SnPbO<sub>2</sub> (P4mm, no. 99), freestanding sheet, 3 ML | rev-vdW-DF2 (remark: doubtful) | ionization potential 5.60 eV
W3MoTe7Se (Pm) | PBE+D3(BJ) | mean distance from Te to its 3 nearest neighbours 2.749 Å | mean distance from Se to its 3 nearest neighbours 2.654 Å
Cd<sub>2</sub>Mg<sub>2</sub>I<sub>5</sub>Cl<sub>3</sub>, freestanding sheet | DFT (PBEsol) | ionization potential 6.10 eV
CdAg (P-6m2, no. 187) | DFT (PBE) | density of states within about 0.2 eV of the Fermi level 0.309 states/eV per atom | mean Fermi velocity 12.40 10⁵ m/s
PNbS<sub>4</sub>(100) slab (I-4, no. 82), d<sub>slab</sub> = 11.3 Å | DFT (PBEsol) (remark: doubtful: the cells may differ in a second way, such as a distortion that only some of them made, so their differences needn't come from the stated change) | ionization potential 6.26 eV
Sn<sub>6</sub>V<sub>5</sub>NbY (Cmm2, no. 35) | DFT (r2SCAN) | volume 19.0 Å³ per atom
SnSi<sub>2</sub>Ge<sub>3</sub> (P3m1, no. 156), Sb replacing Ge (Sb<sub>Ge</sub>) (next to 3 Si and 1 Sn), with 16.7% antimony | DFT (PBEsol) | lattice constant a 4.097 Å | lattice constant c 10.24 Å | mean distance from the doped site to its 4 nearest neighbours 2.695 Å | change in volume per atom 4.862 %
KCu4S3 (P4/mmm) | DFT (PBE) (remark: doubtful) | density of states within about 0.4 eV of the Fermi level 0.405 states/eV per atom
Ga<sub>2</sub>In<sub>2</sub>Se<sub>3</sub>Te (P3m1, no. 156), Sb replacing Se (Sb<sub>Se</sub>) (site 1 of 3), on 1 of 12 sublattice sites | DFT (LDA) (remark: doubtful: it includes the strain energy of another functional's geometry) | substitution energy 1.78 eV
fcc Au, substitutional Ga impurity (Ga<sub>Au</sub>), with 3.7% gallium | DFT (PBE) | lattice constant a 4.154 Å | mean distance from the doped site to its 12 nearest neighbours 2.914 Å | change in volume per atom -0.167 %
TiNiSi4 (R-3m) | PET-OMat-S (machine-learned potential) | shear modulus (Hill average) 63.91 GPa | Young's modulus (Hill average) 163.1 GPa | elastic constant C11 188.5 GPa | elastic constant C12 94.86 GPa | elastic constant C13 72.72 GPa | elastic constant C33 235.9 GPa
zinc-blende AlSb(110) slab, d<sub>slab</sub> = 17.4 Å | HSE06@PBE | electron affinity 3.92 eV [experiment: electron affinity 3.65 eV (single crystal, (110) face, photoelectric threshold minus gap)]
AlIn<sub>7</sub>N<sub>8</sub> (P-42m, no. 111), neutral H in an interstitial position (H<sub>i</sub>), relative to the pure elements, supercell of 32 atoms | PET-OMat-S+D3(BJ) (machine-learned potential) | formation energy 0.54 eV
rhombohedral CrCl3 (R-3), sheet, 1 layer | LAK | net magnetic moment 0.75 μB per atom
GaAl4P5 (I-4), (100) surface, 4.4 Å film | PBEsol+D3(BJ) | ionization potential 5.78 eV
chalcopyrite MgSiN<sub>2</sub>(110) slab (I-42d, no. 122), d<sub>slab</sub> = 4.9 Å | PET-OMAD-S (machine-learned potential) | surface energy 2.17 J/m²
WN, (11-20)-oriented slab, thickness ≈ 7 Å | revPBE | computed band gap 0.00 eV
CoFe<sub>2</sub>(100) slab (Fmmm, no. 69), d<sub>slab</sub> = 5.7 Å | DFT (PBE) | mean distance to the nearest neighbour 2.360 Å | distance between the film's outermost nuclei 4.186 Å | shortest distance between two atoms 2.355 Å
LaRuSi (P4/nmm), Ni substituting for Ru, 1 in 8 | DFT (PBE) (remark: doubtful: it includes the strain energy of another functional's geometry) | substitution energy 0.15 eV
In<sub>4</sub>AsPN<sub>2</sub> (P-42m, no. 111) | r2SCAN+rVV10 | transverse speed of sound in a polycrystal 2.409 km/s | elastic Debye temperature 293.5 K
Pt<sub>4</sub>S<sub>2</sub>SbSe<sub>5</sub> (Pm, no. 6), middle pair | PET-MAD-S 1.6 (machine-learned potential) (remark: doubtful: it includes the strain energy of another functional's geometry) | interaction energy of the pair (negative for attraction) 0.050 eV
delafossite CoPdO<sub>2</sub> | DFT (PBE) | density of states within about 0.4 eV of the Fermi level 0.282 states/eV per atom
α-GaF<sub>3</sub>(10-10) slab, d<sub>slab</sub> = 7.2 Å | DFT (PBE) | electron affinity 5.87 eV
orthorhombic Cu<sub>2</sub>GeSe<sub>3</sub>(010) slab, d<sub>slab</sub> = 11.9 Å | DFT (r2SCAN) (remark: doubtful) | work function 4.89 eV
LiGaSe2, (11-20) film, about 8 Å thick (on the ordered crystal's own axes), with Te for the outermost Se | DFT (PBE) | ionization potential 5.66 eV
Ba2SrTi3O9 (P3m1) | rigid-ion Morse (force field) (remark: doubtful) | transverse speed of sound in a polycrystal 3.956 km/s | elastic Debye temperature 563.5 K
Mo<sub>4</sub>SeTe<sub>7</sub> (P3m1, no. 156) | r2SCAN+rVV10 | computed widest gap near the Fermi level 0.462 eV | computed gap between filled and empty levels 0.462 eV
Pb2STe (P3m1), (11-20) surface, 4.3 Å film | MACE-MPA-0 (machine-learned potential) | surface energy 0.16 J/m²
ZrHfCl<sub>8</sub> (P2, no. 3) | PBE+D3(BJ) | bulk modulus 12 GPa
NaLiNb2O6 (R3), Hg substituting for Li, 1 in 4 | DFT (PBEsol) (remark: doubtful: a missing or small moment may come from starting with too little spin, or none) | net spin moment of the cell 0.000 μB | largest spin moment on one atom 0.000 μB
pyrite-type SnO2 (Pa-3), In substituting for Sn, 1 in 8 | revPBE | computed widest gap near the Fermi level 0.818 eV | computed gap between filled and empty levels 0.000 eV [experiment: undoped SnO2 (P42/mnm): band gap 3.6 eV (bulk)]
211 MAX phase AlNb<sub>2</sub>C, neutral Nb self-interstitial (Nb<sub>i</sub>), 32 atoms/cell | DFT (PBE) | density of states within about 0.4 eV of the Fermi level 0.406 states/eV per atom